Formula & Case & Functional & Remark & Infrared intensity (per cell, field normal to the surface) [km/mol] \\
\hline
α-cristobalite SiO2(101) with 4.9 single silanols per nm² & band of the bend of OH bonded to Si (mixed with the Si-O stretch of OH bonded to Si; motion of the slab's own bonds; 3 modes per cell) at the reacting site after the step Ga-O-H* + HfCl4 → Ga-O-HfCl3* + HCl (earlier: GaMe3 binds at O-H and loses Me as CH4, then H2O replaces the grafted group's Me with OH, releasing CH4 (twice)), 1.6 nm² cell & rev-vdW-DF2 & not checked against measurements; the product may have lower forms & 180 \\